r²SCAN gives NbVWMo intermetallic [F4̄3m, cubic] a N_4d(EF) of Nb in states/(eV·Nb atom) of 0.60, a N_3d(EF) of V in states/(eV·V atom) of 1.12, a N_5d(EF) of W in states/(eV·W atom) of 0.40 and a N_4d(EF) of Mo in states/(eV·Mo atom) of 0.42.